Calculated properties

| compound | symmetry | system | functional | remark | result |
|---|---|---|---|---|---|
| Na2SrPbCl6 | R3, no. 146 | - | PBEsol | - | shear modulus (Hill average) 7.93 GPa; Young's modulus (Hill average) 21.25 GPa; elastic constant C11 33.82 GPa; elastic constant C12 19.57 GPa; elastic constant C13 17.08 GPa |
| ScZr3N4 | Pm-3m | - | HSE06 | - | density of states within about 0.2 eV of the Fermi level 0.209 states/eV per atom |
| Sr2SbAs5 | Cm | - | rev-vdW-DF2 | doubtful: it includes the strain energy of another functional's geometry | energy of mixing from SrSb3 and SrAs3 in the C2/m structure 5.094 meV/atom |
| Ga2AlP2As | P-3m1, no. 164 | pressurized to 3 GPa | HSE06 | - | calculated band gap 0.00 eV |